Task: estimate the r2SCAN result for the Li-Yb-Sn compound LiYbSn (space group P$\bar{6}$m2).
Answer: E$_f$ -0.7 eV per atom

Task: estimate the r2SCAN+U result for chromium titanium oxide (Cr$_2$TiO$_5$) (space group P$\bar{1}$).
Answer: E$_f$ -2.7 eV per atom

Q: What does r2SCANh give for Lu3Ta2O9(OH) (space group Pc)?
A: The E$_f$ is -3.4 eV per atom.

Task: estimate the r2SCAN result for the Ni-Ga compound Ni$_{11}$Ga$_9$ (space group P4/m).
Answer: E$_f$ -0.3 eV per atom

Q: What does r2SCAN give for barium copper tungsten oxide (Ba$_4$Cu$_3$WO$_{12}$) (space group R$\bar{3}$m)?
A: The E$_f$ is -2.0 eV per atom.

Q: What does r2SCAN give for alpha-AgMgSb?
A: The E$_f$ is -0.3 eV per atom.

Task: estimate the r2SCAN+rVV10 result for radium barium bromide (Ra$_2$BaBr$_6$) (space group P$\bar{6}$2m).
Answer: E$_f$ -2.5 eV per atom

Q: What does r2SCAN+rVV10 give for barium silver zinc phosphide (Ba$_3$AgZnP$_3$) (space group P2$_1$/m)?
A: The E$_f$ is -1.0 eV per atom.